r2SCAN+rVV10 gives HF adsorbed on CH₃-terminated Si(111), with one CH₃ on each top Si atom (molecular adsorption, coverage 0.87 nm⁻²) a deformation energy of the surface of 0.01 eV, a deformation energy of the adsorbate of 0.01 eV, an interaction energy of the deformed adsorbate and surface of -0.18 eV, a nonlocal dispersion term of the adsorption energy of -0.04 eV, a zero-point energy change on adsorption of 0.04 eV and a highest harmonic wavenumber of the adsorbate of 3920 cm-1.

r2SCAN+rVV10 gives α-cristobalite SiO₂(101) (4.9 single silanols per nm²) with adsorbed BrF₃ (molecular adsorption, coverage 0.61 nm⁻²) a deformation energy of the surface of 0.29 eV, a deformation energy of the adsorbate of 0.13 eV, an interaction energy of the deformed adsorbate and surface of -1.32 eV, a nonlocal dispersion term of the adsorption energy of -0.19 eV, a zero-point energy change on adsorption of 0.02 eV and a highest harmonic wavenumber of the adsorbate of 636 cm-1.

r2SCAN+rVV10 predicts that N₂O adsorbate on monoclinic HfO₂(001) bearing 7.6 bridging F per nm² from fluorination (molecular adsorption, coverage 0.95 nm⁻²) (remark: one of several forms of this termination; the surface is metastable, as it has a lower form) has a deformation energy of the surface of 0.08 eV, a deformation energy of the adsorbate of 0.02 eV, an interaction energy of the deformed adsorbate and surface of -0.69 eV, a nonlocal dispersion term of the adsorption energy of -0.19 eV, a zero-point energy change on adsorption of 0.03 eV and a highest harmonic wavenumber of the adsorbate of 2367 cm-1.